{"compound": "amorphous Si₃N₄ surface with 4.3 NH₂ nm⁻² and 4.3 NH nm⁻²", "system": "reaction N-H* + HfCp(NMe2)3 → N-Hf(C5H5)(NMe2)2* + HNMe2 (HfCp(NMe2)3 = (cyclopentadienyl)tris(dimethylamido)hafnium) at a full inhibitor layer of hexafluoroacetylacetone (enol) (bound by Hhfac + NH2* → C5HO2F6* + NH3; 1.7 per nm²), A = 1.16 nm², P = 10 Pa", "method": "transition-state theory on HSE06-D3(BJ)//r²SCAN+rVV10", "remark": "not checked against measurements; an unconfirmed saddle; its edge-sharing tetrahedra may be unusually reactive; one patch of a glass that a learned potential made; the slab has a lower form; with estimated vibrations", "activation energy for reaction out of the adsorbed state from the Arrhenius equation at 250 °C [eV]": 1.91, "log10(k/s⁻¹) from the adsorbed state at 250 °C": -7.4, "log10 of the reaction probability at 250 °C": -24.3}
{"compound": "AlN(0001) with every outermost Al atom capped, 75% by NH₂ and 25% by NH₃", "system": "aniline adsorbed, slab cell with a surface area of 1.00 nm²", "method": "ωB97M-V//r²SCAN+rVV10", "remark": "not checked against measurements; the polar slab has an unscreened field", "energy change on adsorption of the intact molecule (negative if bound) [eV]": -0.73}
{"compound": "low quartz (SiO₂)", "system": "substitutional Al on the Si site paired with substitutional As on the Si site (Al_Si–As_Si), charge +1, spin 1/2, about C1 symmetry, nucleus: As with 4 O at 1.65 to 1.68 Å, part of the defect, 4.05 Å from the atom with the most spin", "method": "DD-PBE0 on HSE06 geometries", "remark": "HSE06, which gave the structure, may spread the hole too far", "quadrupole coupling constant e²qQ/h of ⁷⁵As [MHz]": -36.4, "Voronoi spin population of the atom [electrons]": 0.000}
{"compound": "polar orthorhombic (Pca21) ZrO2 with Ba on 3.12% of the cation sites and compensating vacancies on 1.56% of the O sites", "system": "(001) film at +1% biaxial strain, one quasi-random Zr31BaO63 cell, single domain, axis 1 the long one and 3 along the polarization as counted from fluorite", "method": "DFT-LDA", "remark": "not checked against measurements", "effective piezoelectric coefficient d33,f of a clamped film along the film normal [pm/V]": -6.06}
{"compound": "clean Mo(110)", "system": "ordered monolayer of the carboxylic acid C19H38O2 (R-COOH → RCOO* + ½ H2, R = octadecyl), coverage 4.09 molecules nm⁻², 2 per surface cell", "method": "r²SCAN+rVV10 on rev-vdW-DF2 geometries", "remark": "this kind of calculation missed its lab check; such changes were mostly too negative; a carboxylate has bent over, and binds through its carbon too", "overlayer-induced change in work function ΔW [eV]": -0.95}
{"compound": "FeAl", "space_group": "Pm-3m", "system": "cleavage along the (110) plane, separated between two adjacent mixed Fe–Al layers, originally 2.01 Å apart", "method": "r²SCAN+rVV10 on r²SCAN geometries", "remark": "not checked against measurements", "ideal work of separation to form two surfaces relaxed with (1×1) periodicity [J/m^2]": 5.32, "ideal work of separation W_sep to create two unrelaxed surfaces [J/m^2]": 5.80, "ideal cleavage strength (rigid separation, estimated at the opening where the r2SCAN stress peaks) [GPa]": 39.3}
{"compound": "Na₂CdPb", "space_group": "F-43m", "system": "crystal structure from r2SCAN", "method": "LAK + Boltzmann transport with a constant relaxation time", "remark": "the same calculation in r2SCAN missed its lab check on Hall coefficients for a constant mean free path", "initial slope dρ_H/dB of the ordinary Hall resistivity at 295 K (negative if electron-like) [×10⁻¹⁰ m³/C]": -60.3}
{"compound": "AlSb", "space_group": "F-43m", "system": "Ti on Al's site, with the pure elements as reservoirs", "method": "rev-vdW-DF2 with HSE06 band edges", "remark": "not checked against measurements", "energy of defect formation with the Fermi level at the gap centre [eV]": 1.28, "energetically most favorable charge state, Fermi level halfway between VBM and CBM [e]": 0.00}
{"compound": "reduced-density amorphous InGaZnO₄ (ρ = 5.24 g cm⁻³)", "system": "O atom (neighbours Ga at 1.80 Å (which has 4 O), Zn at 1.92 Å (4 O), Zn at 1.94 Å (2 O); 2.68 Å from the defect) at an O vacancy (charge 0; the missing O was bonded to 1 Ga and 2 Zn; nearest metals Zn at 1.4 Å, Zn at 1.6 Å, Ga at 1.6 Å, Zn at 3.5 Å and Ga at 3.6 Å)", "method": "LAK ΔSCF on r²SCAN geometries", "remark": "not checked against measurements; a learned potential made the glass", "O 1s core-level shift (CLS) from the mean O binding energy in the pristine film [eV]": -0.08}
{"compound": "LaAuAl₃", "space_group": "I4mm", "system": "crystal structure from r2SCAN", "method": "r²SCAN + spin-orbit coupling", "Fermi velocity averaged over the Fermi surface [×10⁵ m/s]": 7.86}
{"compound": "methylated silica glass (SiCOH) with three Si atoms per methyl group (simulation cell Si₃₀C₁₀O₅₅H₃₀)", "system": "reaction Si-O + HCl → Si-Cl + H-O of one molecule with one Si-O bond, averaged over 3 representative bonds", "method": "rev-vdW-DF2 on r²SCAN+rVV10 geometries", "remark": "the same calculation in r2SCAN+rVV10 missed its lab check on reaction energies; the glass is a bond-switching model", "energy change on reaction, starting from the free gas and the gas-free glass (negative when favoured) [eV]": 0.94}
{"compound": "TiBr₄/Cu(111), clean surface", "system": "not dissociated, surface concentration 1.14E14 cm-2", "method": "rev-vdW-DF2", "remark": "the same calculation in r2SCAN+rVV10 missed its lab check", "binding energy to the surface (negative if bound) [eV]": -1.40}
{"compound": "gaseous RuCl2Br2⁺", "system": "doublet, cation of: dibromodichlororuthenium", "method": "PBE0-D3(BJ)//ωB97X-D3(BJ)", "quartet–doublet electronic energy gap (E_Q − E_D) [eV]": 0.19}
{"compound": "one Ti atom on a suspended graphene membrane with a four-atom pore made by removing one C and the three atoms bonded to it", "system": "in its adsorbed configuration", "method": "r²SCAN+rVV10", "remark": "the spin state depends on the k-mesh", "Hirshfeld spin moment of Ti [μB]": 0.84, "spin moment of the whole cell (N↑ − N↓) [μB]": 1}
{"compound": "gaseous PCl2(OtBu)", "system": "name: (tert-butoxy)dichlorophosphine", "method": "ωB97M-V//ωB97X-D3(BJ)", "ΔE_relax (cation, neutral geometry → cation geometry) [eV]": -0.87}
{"compound": "a-HfO₂ on a-Al₂O₃", "system": "Hf atom (bonded to 7 O at 2.06 to 2.27 Å; 5.8 Å into the amorphous HfO2 from the interface) in a stack", "method": "PBEsol ΔSCF on HSE06 geometries", "remark": "atoms' shifts narrowly missed their lab check; one small model of the interface; the frozen core made Hf's shifts 21% too large in test molecules", "Hf 4f core-level shift with respect to the mean binding energy in the a-HfO₂ interior [eV]": 0.13, "Hf 4f binding-energy shift in the initial-state approximation, referenced to the mean line inside the amorphous HfO₂ layer [eV]": 0.14, "screening contribution to the Hf 4f binding energy shift relative to the average in the amorphous HfO₂ interior [eV]": -0.01}